The (114) surface of Y3ZrPd12 (P4/mmm) was studied in r2SCAN, where its electron work function equals 4.2 eV.

Within r2SCAN, Ti₂PbO₆ (C2/m) is found to have a lattice thermal conductivity along the most conductive direction at room temperature (BTE, r2SCAN) of 7.16 W m⁻¹ K⁻¹.

Sc3SiTe2 (C2/m) was studied in r2SCAN+rVV10, where its ΔEf equals -1.2 eV per atom.

Within r2SCAN's bands fitted to HSE06's (with spin-orbit coupling), CaSn2O3 (Pnma) is found to have an input bandgap (HSE06+SOC) of 1.61 eV.

ordered HgSe₀.₇₅S₀.₂₅ (R3m) was studied in r2SCAN, where its ΔEf equals -0.2 eV per atom.

Within r2SCAN+U, In₂MnF₆ (Pnma) is found to have a mean atomic volume of 17 Å³/atom.

Within r2SCAN, the (010) surface of K2Zn3SiAs4 (C222) is found to have an ionisation energy of 2.0 eV.

Lu₂BaO₄ (Pnma) was studied in PBE0, where its computed Eg equals 5.5 eV.